First-principles data

r²SCAN+rVV10 predicts that wurtzite-type Al$_{0.75}$Sc$_{0.25}$N doped with beryllium on 8.33% of the cation sites and oxygen on 8.33% of the anion sites (stress-free, one quasi-random Al32Sc12Be4N44O4 cell, single domain) (remark: not checked against measurements) has a piezoelectric constant e33 of 2.35 C/m², a piezoelectric constant e31 of -0.56 C/m², a piezoelectric constant e15 of -0.22 C/m² and a piezoelectric constant e31,f of a clamped film of -1.75 C/m². r2SCAN meta-GGA predicts that a Zn atom (neighbours O at 1.98, 2.00, 2.02 and 2.04 Å; H at 1.77 Å; nearest metal Zn at 3.00 Å; 1.77 Å from the defect) at an O vacancy holding two H (charge +1; as two H on metals; the missing O was bonded to 4 Zn; nearest metals Zn at 1.7 Å, Zn at 2.0 Å, Zn at 2.5 Å, Zn at 3.2 Å and Zn at 3.5 Å) in amorphous In-Zn mixed oxide with a molar In-to-Zn ratio of 1:3 (remark: a learned potential made the glass; the structure isn't a minimum in HSE06; this form is never the stable one in HSE06) has a net s spin on the atom (in its PAW sphere) of -0.011 electrons, a net p spin on the atom (in its PAW sphere) of -0.010 electrons and a net d spin on the atom (in its PAW sphere) of 0.080 electrons. RPBE//rev-vdW-DF2 predicts that CH$_{3}$ adsorbed on Ir(111) with an I precoverage of 5.8 nm⁻² (1.03 nm² cell) (remark: the same calculation in rev-vdW-DF2 missed its lab check on clean surfaces) has an adsorption energy (negative if bound) of -1.38 eV and a change in adsorption energy from the clean surface (positive if weaker) of 0.31 eV. transition-state theory on HSE06-D3(BJ)//r²SCAN+rVV10 predicts that the etch step (*Si)3Si• + NF3(g) → (*Si)3SiF + NF2(g) (the dangling bond taking F from NF3) on F-terminated Si(111) with one F per top-layer Si atom (1.15 nm² cell) (remark: this method missed its lab check on barriers; semilocal DFT tends to lower or remove radicals' barriers) has a log10 of the rate of crossing the barrier in s⁻¹ (from the gas at 1 Torr, per free site, 25 °C) of -0.5, a log10 of the rate of crossing the barrier in s⁻¹ (from the gas at 1 Torr, per free site, 250 °C) of 1.0, a log10 of the rate of crossing the barrier in s⁻¹ (from the gas at 1 Torr, per free site, 600 °C) of 2.0 and a log10 of the rate constant of crossing the barrier in s⁻¹ (from the adsorbed state, 25 °C) of 8.3. RPBE gives a 3-atom Ir cluster on bare tetragonal W2N(001), of the β-Mo2N type (lowest form found, including any reaction with the surface) (remark: the same calculation in r2SCAN+rVV10 missed its lab check; it reacts with the surface, and a lower structure may well be missing; the surface is metastable, as it has a lower form) a binding energy per atom against isolated adatoms (positive if bound) of 0.25 eV, an energy per atom relative to the bulk metal of -0.28 eV and a binding energy per atom against free atoms (positive if bound) of 6.81 eV. r²SCAN+rVV10 gives a free-standing (011) film of 12 cation layers cut from polar orthorhombic (Pca21) ZrO2 (polar axis c, 1×2 cell, with 1 × (O²⁻ added on the positive face and O²⁻ taken off on the negative face) per 76 Å² cell) (remark: not checked against measurements) a polar displacement in the film's middle as a share of the bulk's (along the bulk's direction) of 106 %, a polar displacement of the cations relative to the anions in the film's middle (in-plane magnitude) of 0.211 Å and a polar displacement of the cations relative to the anions in the film's middle (toward the positive face) of 0.220 Å. rev-vdW-DF2 predicts that an ordered monolayer of the thiol C12H10S (R-SH → RS* + ½ H2, R = biphenyl-4-yl) on bare Au(111) (3.43 molecules per nm², 1 per cell) (remark: not checked against measurements; without the herringbone reconstruction) has a work function of the uncoated surface of 5.47 eV. r²SCAN+rVV10 predicts that a free-standing (111) film of 3 cation layers cut from polar orthorhombic (Pca21) Hf0.5Zr0.5O2 (polar axis c, Hf and Zr in alternate planes, with 4 H2O taken up on each face per 45 Å² cell) (remark: not checked against measurements) has a mean bond length of OH bound to 2 cations (at the polarization's negative face) of 2.14 Å, a mean Bader charge of OH bound to 2 cations (at the polarization's negative face) of -0.69 e, a mean Bader charge of H2O bound to no cations (at the polarization's negative face) of 0.01 e, a mean bond length of H2O bound to 1 cation (at the polarization's negative face) of 2.27 Å and a mean Bader charge of H2O bound to 1 cation (at the polarization's negative face) of 0.01 e.